With r2SCAN's bands fitted to HSE06's (with spin-orbit coupling), we obtain for ε-indium(III) sulfide an electronic band gap used (HSE06 hybrid functional, spin-orbit effects included) of 1.47 eV.
With r2SCAN's bands fitted to HSE06's (with spin-orbit coupling), we obtain for CdZnAs₂P₂ (C222₁) (temperature: 600, bands: hse06, carriers: electrons, doping: 19) an electronic band gap used (HSE06 hybrid functional, spin-orbit effects included) of 1.38 eV.